We ran r2SCAN on HgZrAs2O6 (R-3) and found that its atomic volume is 22.0 Å3/atom.

When K3SbS3 (R3m) is calculated with r2SCAN, the ρ_calc is 2.59 g/cc.

We ran r2SCAN on LiBiGeO4 (I-4) and found that its net magnetization is 0.00 μ_B/atom.

When Y2O2(CN2) (P-3m1) is calculated with r2SCAN+rVV10, the ρ_calc is 4.30 g/cc, the formation energy ΔEcp relative to the most competing phases is -65 meV per atom and the E_coh is 6.97 eV/atom.

We ran a learned potential, Reuss's bound at 300 K, on a structure that the potential relaxed and DFT didn't on NiZnGe (F-43m) and found that its Reuss-averaged bulk modulus BR at 300 K (ML potential) is 112.2 GPa.

When K2NiF5 (P4/mmm) (element: Ni) is calculated with r2SCAN+U+V (U and V by linear response), the largest magnetic moment on any atom calculated with r2SCAN+U+V is 0.99 Bohr magnetons.

When Cs3LiNi2O4 (I4/mmm) is calculated with r2SCAN, the maximum on-site magnetic moment is 1.30 Bohr magnetons, the spontaneous magnetization is 0.00 T and the E(lowest non-FM order) − E(FM) is -3 meV per magnetic atom.

When CrVSiN4 (Imma) is calculated with r2SCAN, the atomic volume is 9.2 Å3/atom.

We ran r2SCAN+rVV10 on Ba2Sr2BiBr5 (Immm) and found that its ρ_calc is 4.57 g/cc, its formation energy ΔEcp relative to the most competing phases is 55 meV per atom and its E_coh is 3.97 eV/atom.

When Rb2BrF (R-3m) is calculated with r2SCAN+rVV10, the ρ_calc is 3.79 g/cc, the formation energy ΔEcp relative to the most competing phases is 54 meV per atom and the E_coh is 3.40 eV/atom.

When manganosite (MnO) (start: HSE06) is calculated with spin-polarised G₀W₀@HSE06 (with PBEsol+U's spin-orbit coupling added), the SOC-corrected G₀W₀ bandgap (HSE06 starting point) is 3.64 eV, the energy separation between spin-up and spin-down conduction band minima from one-shot GW on HSE06 with spin-orbit interaction is 0.00 eV and the offset of the lowest unoccupied d level above the conduction band edge from HSE06-based G₀W₀ including spin-orbit coupling is 2.06 eV.

When RbHgScF6 (Pmmm) (no spin) is calculated with r2SCAN+rVV10, the incompressibility is 70 GPa.